Computed values

Formula & Space group & Theory & Result \\
\hline
GaNi2Co5 & Amm2, no. 38 & r2SCAN & plasma frequency 4.39 eV; root-mean-square Fermi velocity 2.94 ×10⁵ m/s; ρ·λ 12.4 ×10⁻¹⁶ Ω m²; smallest intraband plasma frequency 3.77 eV; highest plasma frequency ω_p in any direction 5.12 eV; resistivity × MFP along the best axis 10.9 ×10⁻¹⁶ Ω m² \\
Zn3Na2Cl8 & R-3m, no. 166 & r2SCAN & average volume per atom 22.6 Å3/atom \\